DFT results

Calculations on the (0 0 1) surface of CaNi2In2 in #12 (thickness t = 9.7 Å) with MACE-MPA-0 (machine-learned potential) yield an E_surf of 0.85 J/m2.
Calculations on Zr2IrCo in #63 with MACE-MPA-0 (machine-learned potential) yield a volume of 17.7 Å3/atom.